DFT results

| compound | method | remark | result |
|---|---|---|---|
| one Sr atom on free-standing monolayer h-BN with a 21.8° tilt boundary of pentagons and heptagons, with B-B bonds | rev-vdW-DF2 on r²SCAN+rVV10 geometries | not checked against measurements; assumes that the spin changes freely | barrier to pass through the sheet from where it lands (from above) 6.51 eV; barrier to pass through the sheet from where it lands (from below) 6.58 eV |
| one Sb atom on free-standing monolayer 1H-WSe2 with two neighbouring Se vacancies in the upper face | HSE06+rVV10 on r²SCAN+rVV10 geometries | not checked against measurements | barrier to pass through the sheet from where it lands (from above) 5.74 eV; barrier to pass through the sheet from where it lands (from below) 2.17 eV |
| single Ir atom on suspended single-layer GaSe with one V_Se in the top face | RPBE on r²SCAN+rVV10 geometries | not checked against measurements; a trap on the path costs more to leave; from below, a trap on the path costs more to leave; assumes that the spin changes freely; leaving the opening costs more | barrier to pass through the sheet from where it lands (from above) 3.80 eV; barrier to pass through the sheet from where it lands (from below) 0.22 eV |
| one ruthenium atom on free-standing monolayer 1H-TaS2 with one tantalum vacancy | rev-vdW-DF2 | not checked against measurements; the atom falls into the opening, which then holds it; a hop in from further out wasn't calculated; leaving the opening costs more | barrier to pass through the sheet from where it lands 0.00 eV |
| one W atom on unsupported monolayer h-BN with a di-vacancy defect | RPBE on r²SCAN+rVV10 geometries | not checked against measurements; assumes that the spin changes freely; leaving the opening costs more | barrier to pass through the sheet from where it lands 0.94 eV |
| one Ga atom on free-standing monolayer h-BN with a six-atom hole (one ring) whose 6 rim atoms each carry one H | r²SCAN+rVV10 | not checked against measurements | barrier to pass through the sheet from where it lands 0.87 eV; barrier to pass through the sheet from its deepest site 1.02 eV |
| one Ti atom on free-standing monolayer 1T-PtSe2 with one Se vacancy in the upper face | RPBE on r²SCAN+rVV10 geometries | not checked against measurements | barrier to pass through the sheet from where it lands (from above) 2.66 eV; barrier to pass through the sheet from where it lands (from below) 0.26 eV |
| single Ag atom on suspended single-layer GaS with one V_S in the top face | rev-vdW-DF2 on r²SCAN+rVV10 geometries | not checked against measurements | barrier to pass through the sheet from where it lands (from above) 2.01 eV; barrier to pass through the sheet from where it lands (from below) 1.13 eV |
| one Mn atom on free-standing pristine graphene sheet under 6% biaxial tension | RPBE on r²SCAN+rVV10 geometries | not checked against measurements; assumes that the spin changes freely | barrier to pass through the sheet from where it lands 3.04 eV |
| one Cr atom on free-standing pristine monolayer h-BN, at 4% biaxial tension | RPBE on r²SCAN+rVV10 geometries | not checked against measurements; assumes that the spin changes freely | barrier to pass through the sheet from where it lands 4.77 eV |
| lone Y adatom on a suspended h-BN sheet, one layer thick, with a tetravacancy of one N and its three neighbours, its 6 edge atoms each saturated with one H | rev-vdW-DF2 on r²SCAN+rVV10 geometries | not checked against measurements | barrier to pass through the sheet from where it lands 0.70 eV; barrier to pass through the sheet from its deepest site 0.76 eV |
| K adatom on a free-standing 1T-PtSe2 monolayer containing a single top-layer Se vacancy | rev-vdW-DF2 on r²SCAN+rVV10 geometries | not checked against measurements; may not be converged | barrier to pass through the sheet from where it lands (from above) 3.90 eV; barrier to pass through the sheet from where it lands (from below) 3.51 eV |
| one Ni atom on free-standing monolayer graphene with a single C vacancy at 2% biaxial stretching | rev-vdW-DF2 on r²SCAN+rVV10 geometries | not checked against measurements; leaving the opening costs more | barrier to pass through the sheet from where it lands 1.53 eV |
| one Au atom on free-standing monolayer InSe with one Se vacancy in the upper face | r²SCAN+rVV10 | not checked against measurements | barrier to pass through the sheet from where it lands (from above) 2.25 eV; barrier to pass through the sheet from where it lands (from below) 0.03 eV |
| lone Na adatom on a suspended 1T-PtSe2 sheet, one layer thick, with a single Pt vacancy | r²SCAN+rVV10 | not checked against measurements | barrier to pass through the sheet from where it lands (from above) 0.95 eV; barrier to pass through the sheet from where it lands (from below) 0.97 eV |
| one sodium atom on free-standing monolayer 1H-WS2 with one tungsten vacancy | r²SCAN+rVV10 | not checked against measurements; leaving the opening costs more | barrier to pass through the sheet from where it lands 1.17 eV |
| one Zn atom on free-standing pristine graphene | RPBE on r²SCAN+rVV10 geometries | not checked against measurements | barrier to pass through the sheet from where it lands 10.25 eV |
| Zn (single atom) / free-standing pristine 1L 1H-MoSe2 | r²SCAN+rVV10 | not checked against measurements | barrier to pass through the sheet from where it lands 3.32 eV |
| one silver atom on an unsupported, defect-free monolayer of InSe | r²SCAN+rVV10 | not checked against measurements | barrier to pass through the sheet from where it lands 0.75 eV |
| W (single atom) / free-standing pristine 1L 1H-WSe2 | rev-vdW-DF2 on r²SCAN+rVV10 geometries | not checked against measurements; a trap on the path costs more to leave; assumes that the spin changes freely | barrier to pass through the sheet from where it lands 0.01 eV |
| one Au atom on free-standing graphene with a divacancy whose 4 rim atoms are alternately substituted by N and O | RPBE on r²SCAN+rVV10 geometries | not checked against measurements | barrier to pass through the sheet from where it lands 1.52 eV |
| one Pb atom on free-standing pristine monolayer 1H-MoTe2 | r²SCAN+rVV10 | not checked against measurements | barrier to pass through the sheet from where it lands 3.58 eV |
| single Cr adatom on a free-standing pristine 1T-SnS2 monolayer | HSE06+rVV10 on r²SCAN+rVV10 geometries | not checked against measurements; assumes that the spin changes freely | barrier to pass through the sheet from where it lands 2.82 eV |
| one Li atom on free-standing pristine monolayer 1T-SnS2 | rev-vdW-DF2 on r²SCAN+rVV10 geometries | not checked against measurements | barrier to pass through the sheet from where it lands 2.71 eV |
| one cesium atom on free-standing monolayer 1H-TaS2 with one tantalum vacancy | rev-vdW-DF2 | not checked against measurements | barrier to pass through the sheet from where it lands 4.74 eV |
| Al adatom on free-standing single-layer 1H-MoS2 under 2% biaxial tensile strain, with one S vacancy in the top face and one in the bottom face as close as possible | rev-vdW-DF2 on r²SCAN+rVV10 geometries | not checked against measurements; a trap on the path costs more to leave | barrier to pass through the sheet from where it lands 1.75 eV |
| one Pd atom on free-standing monolayer 1H-WSe2 with a vacancy of one W and all its six Se neighbours | rev-vdW-DF2 on r²SCAN+rVV10 geometries | not checked against measurements; the empty opening is metastable; leaving the opening costs more; this method shows no barrier at that structure | barrier to pass through the sheet from where it lands -0.01 eV |
| single Bi atom on bicrystalline freestanding monolayer h-BN, 21.8° tilt boundary, 5-7 ring structure with B-B bonds | RPBE on r²SCAN+rVV10 geometries | not checked against measurements; assumes that the spin changes freely | barrier to pass through the sheet from where it lands (from above) 7.13 eV; barrier to pass through the sheet from where it lands (from below) 7.13 eV |
| Sr (single atom) / free-standing pristine 1L 1H-NbS2 | RPBE on rev-vdW-DF2 geometries | not checked against measurements | barrier to pass through the sheet from where it lands 6.09 eV |
| Nb adatom on freestanding O-doped divacancy graphene with 4 O atoms substituted at the vacancy edge | rev-vdW-DF2 on r²SCAN+rVV10 geometries | not checked against measurements; a trap on the path costs more to leave; leaving the opening costs more | barrier to pass through the sheet from where it lands 0.19 eV |
| single Mg atom on bicrystalline freestanding monolayer h-BN, 21.8° tilt boundary, 5-7 ring structure with B-B bonds | HSE06+rVV10 on r²SCAN+rVV10 geometries | not checked against measurements | barrier to pass through the sheet from where it lands (from above) 4.86 eV; barrier to pass through the sheet from where it lands (from below) 4.83 eV |
| lone Ca atom on a substrate-free h-BN monolayer with a four-atom hole left by taking out one B and its three nearest neighbours | RPBE on r²SCAN+rVV10 geometries | not checked against measurements; leaving the opening costs more | barrier to pass through the sheet from where it lands 0.55 eV |